DFT results

Within r2SCAN meta-GGA, CuNiPtS3 in P-4m2, #115 is found to have a D_calc of 6.66 g/cc, an E_hull (compound itself excluded from the hull) of 37 meV per atom, a crystal binding energy relative to isolated atoms of 4.26 eV/atom and a D(E_F) of 0.30 per eV per atom.
Within r2SCAN meta-GGA, MgCo6P4 in P-6m2, #187 is found to have a calculated VBM–CBM gap of 0.00 eV.
Within r2SCAN+rVV10, Pb(AsF6)F2 in C2/m, #12 is found to have a net magnetic moment μ of 0.00 Bohr magnetons per atom.
CsKPt3Se4 in Cmme, #67 was studied in HSE06 hybrid DFT, where its calculated VBM–CBM gap equals 1.91 eV.
Within HSE06 hybrid DFT, K3YIr2O9 in P-3m1 is found to have a calculated lowest direct bandgap of 1.71 eV and a D_calc of 6.20 g/cc.
Within DFT (PBE), LiYTe2 in Fm-3m, #225 is found to have a cell volume per atom of 26.8 Å3/atom.
Within DFT (PBE), AlSbO3 in C2/m, #12 is found to have a D_calc of 3.80 g/cc, an E_hull (compound itself excluded from the hull) of -18 meV per atom and a crystal binding energy relative to isolated atoms of 5.25 eV/atom.
Within DFT (PBE), FeCrO3F3 in C2/m, #12 is found to have a cell volume per atom of 19.6 Å3/atom.